transition state for conversion of BBr3 and PH3 into BBr2PH2 and HBr by homogeneous vapor-phase protonolysis, reaction path with 2S+1 = 1
functional: ωB97X-D3(BJ)
B-Br distance (breaking bond): 2.45 Å
B-Br Mayer bond order (breaking bond): 0.53
H-P distance (breaking bond): 1.73 Å
H-P Mayer bond order (breaking bond): 0.42
B-P distance (forming bond): 1.94 Å
B-P Mayer bond order (forming bond): 0.99